GaNbO4 (001) (space group C2/m) by band alignment (HSE06, as a correction to r²SCAN) => ΔEc vs cubic SiC (HSE06) 1.35 eV, hole barrier height Φh from cubic-phase SiC (HSE06) 1.64 eV, minimum band offset relative to cubic SiC at the most stable surface (HSE06) 1.35 eV
YHf2WRe5 (010) (space group C2221) by r2SCAN meta-GGA => surface energy per unit area 2.7 J/m²
LaTiO2N (space group P212121) by HSE06+D3 => net spin moment 0.0 Bohr magnetons per atom
GaCr2VO6 (space group C2/c) by HSE06 hybrid DFT => computed direct gap Eg^dir 2.84 eV, crystal density 5.46 g/cm3, ΔE vs. competing phases 28 meV per atom
SrPbMo2O8 (space group I-4) by G₀W₀@r²SCAN (with r²SCAN's spin-orbit coupling added) => minimum vertical band gap from one-shot GW with spin-orbit coupling 5.15 eV, computed minimum direct gap minus fundamental gap from G0W0 with spin-orbit coupling 0.43 eV
CsK6Lu7Hf5O24 (space group P1) by r2SCAN meta-GGA => ΔEf -3.3 eV per atom
CaCuAl (space group P-6m2) by r2SCAN meta-GGA => bulk modulus 51 GPa
HfRuTe (space group F-43m), (110) surface by r2SCAN meta-GGA => ionization potential 3.8 eV